Calculated properties

Q: What does r2SCAN, from the optical spectrum give for Mg3Zr4NbN8 (R-3m)?
A: The ħω_p (Drude) is 4.59 eV.

Task: estimate the r2SCAN, from the optical spectrum result for Ti7Ge2N10 (P-3m1).
Answer: ħω_p (Drude) 4.17 eV

Q: What does r2SCAN, from the optical spectrum give for Rb5Ge2H4 (P-1)?
A: The ħω_p (Drude) is 2.13 eV.

Task: estimate the r2SCAN, from the optical spectrum result for Al28Si6P21 (P-4m2) (wavelength: 555, thickness: 200).
Answer: ħω_p (Drude) 2.30 eV

Q: What does r2SCAN+rVV10, from the optical spectrum give for CaHf3S6 (C2/m)?
A: The ħω_p (Drude) is 3.81 eV.

Task: estimate the r2SCAN, from the optical spectrum result for MgTi3N4 (Cmmm).
Answer: ħω_p (Drude) 5.10 eV

Q: What does r2SCAN, from the optical spectrum give for TiTa5C6 (C2/m)?
A: The ħω_p (Drude) is 7.20 eV.

Task: estimate the r2SCAN+rVV10, from the optical spectrum result for Ba5Zr2Ti2WN10 (P4) (wavelength: 1550, thickness: 10).
Answer: ħω_p (Drude) 1.93 eV

Q: What does r2SCAN, from the optical spectrum give for Sr5La2Bi2MgAlO9 (Cmmm)?
A: The ħω_p (Drude) is 3.43 eV.

Task: estimate the r2SCAN, from the optical spectrum result for NaBi3 (Pmmm).
Answer: ħω_p (Drude) 7.11 eV

Q: What does r2SCAN, from the optical spectrum give for Nd2BiO2 (I4/mmm)?
A: The ħω_p (Drude) is 4.41 eV.

Q: What does r2SCAN, from the optical spectrum give for NiAlSi (Ima2)?
A: The ħω_p (Drude) is 6.11 eV.

Task: estimate the r2SCAN+rVV10, from the optical spectrum result for NaCuMo2N4 (R-3m).
Answer: ħω_p (Drude) 3.33 eV

Q: What does r2SCAN, from the optical spectrum give for Mg2PdAg (Fm-3m)?
A: The ħω_p (Drude) is 8.31 eV.

Q: What does r2SCAN, from the optical spectrum give for Ti2MoSi2N6 (P6_3/mmc)?
A: The ħω_p (Drude) is 2.85 eV.

Q: What does r2SCAN+rVV10, from the optical spectrum give for Ca2Y3Te4F2 (P-3m1)?
A: The ħω_p (Drude) is 3.32 eV.

Task: estimate the r2SCAN, from the optical spectrum result for Pd6Te (R-3m).
Answer: ħω_p (Drude) 4.63 eV

Task: estimate the r2SCAN, from the optical spectrum result for LiTi6N7 (R-3).
Answer: ħω_p (Drude) 4.63 eV

Q: What does r2SCAN, from the optical spectrum give for Ca11Bi2O11 (C2/m)?
A: The ħω_p (Drude) is 3.85 eV.

Task: estimate the r2SCAN, from the optical spectrum result for Ca3NdCu2Al2O10 (P21) (wavelength: 555, thickness: 200).
Answer: ħω_p (Drude) 1.95 eV

Task: estimate the r2SCAN, from the optical spectrum result for Y2HfN3 (C2/m).
Answer: ħω_p (Drude) 5.22 eV

Task: estimate the r2SCAN, from the optical spectrum result for Ti5O4N3 (C2/m).
Answer: ħω_p (Drude) 3.72 eV

Task: estimate the r2SCAN, from the optical spectrum result for Ba7Bi8O24 (Pm-3m).
Answer: ħω_p (Drude) 3.72 eV

Q: What does r2SCAN, from the optical spectrum give for TiMoRe2 (Fm-3m)?
A: The ħω_p (Drude) is 3.93 eV.

Q: What does r2SCAN, from the optical spectrum give for K7WMo7O24 (R3m)?
A: The ħω_p (Drude) is 4.83 eV.

Q: What does r2SCAN, from the optical spectrum give for Na2Ga11O17 (R-3m)?
A: The ħω_p (Drude) is 2.35 eV.

Q: What does r2SCAN+rVV10, from the optical spectrum give for AgCuZnGaS4 (I-4)?
A: The ħω_p (Drude) is 2.34 eV.

Task: estimate the r2SCAN, from the optical spectrum result for Pt5SiSb (P4/mmm).
Answer: ħω_p (Drude) 3.77 eV

Task: estimate the r2SCAN, from the optical spectrum result for Mg2TiWN4 (I-4m2).
Answer: ħω_p (Drude) 4.82 eV

Q: What does r2SCAN, from the optical spectrum give for Lu6SeS4 (C2/m)?
A: The ħω_p (Drude) is 3.14 eV.

Task: estimate the r2SCAN+rVV10, from the optical spectrum result for In4GeTe5 (I4/m).
Answer: ħω_p (Drude) 4.55 eV

Task: estimate the r2SCAN, from the optical spectrum result for Ta2WFe (Fm-3m).
Answer: ħω_p (Drude) 3.90 eV